Formula  Space group  Method  Formation energy [eV per atom]
K2CaC4  P42/nnm  r²SCAN  0.12
trigonal Yb2O2S  P-3m1, No. 164  r²SCAN  -3.08